Within r2SCAN, a CaNi4As3(100) slab (Pnma) (nonmagnetic calculation) is found to have a surface energy of 0.68 J/m2.
Within r2SCAN, FeCoB (Ima2) is found to have a net magnetic moment of 1.24 μB/atom.
Ni3Zn (I4/mmm) was studied in OFR2, where its largest atomic moment equals 0.56 μB, its magnetisation equals 0.34 T, its size of the spin polarisation at Fermi level equals 69 % and its lead of parallel spins over the best other order equals 18 meV per magnetic atom.
Within r2SCAN, Ti6ON (P-31c) is found to have a formation energy of -1.30 eV/atom.